crystal  case  method  remark  result
an O vacancy with added N near the interface of amorphous SiO2 on amorphous InGaZnO4 (model 2)  0.5 Å into the amorphous SiO2 from interface 2  TASK  one site in one model; a metastable level in HSE06; the same calculation in HSE06 missed its lab check  transition level above valence band of amorphous InGaZnO4 (+2/+1) 0.95 eV; transition level above valence band of amorphous InGaZnO4 (+1/0) 0.42 eV
O vacancy with added H and F near the a-Al2O3/a-InGaZnO4 interface  depth in a-Al2O3 = 0.4 Å, relative to interface 2  HSE06  one site in one model; a metastable level; includes a wider rearrangement of the stack; this method missed its lab check  transition level above valence band of amorphous InGaZnO4 (+1/0) 2.37 eV